ωB97X-D3(BJ) gives gaseous Ir(OMe)⁺ (quartet, cation of: methoxoiridium) a stockholder (Hirshfeld) charge on Ir of 0.82 e, a sum of Hirshfeld atomic charges over the OCH3 ligand of 0.17 e, a Hirshfeld spin population on the Ir atom of 2.50 and a Hirshfeld spin population on the methoxo ligand of 0.50.

rev-vdW-DF2 gives adsorbed N(CH3)2 on N/Ti-terminated TiN(100) a q_ads (Bader) of -0.51 e, a ΔΦ upon adsorption (1 adsorbate per 1.07 nm²) of 0.06 eV and an upper end of the adsorbate's harmonic vibrational spectrum of 2918 cm⁻¹.

r2SCAN ΔSCF predicts that an O atom (neighbours Zn at 1.91 Å (which has 4 O), Zn at 1.99 Å (5 O), In at 2.13 Å (5 O), Zn at 2.35 Å (5 O)) in amorphous In-Ga-Zn oxide (In:Ga:Zn = 5:1:3) (defect-free, quenched sample 2) (remark: not checked against measurements; a learned potential made the glass) has an EB(O 1s) − ⟨EB(O 1s, defect-free film)⟩ of -0.20 eV.

HSE06 gives the Σ3 (771)_1/(113)_2 ATGB (rotation axis [1-10]) in diamond-cubic Si (remark: not checked against measurements) an excess energy of the grain boundary per unit area of 0.404 J/m^2.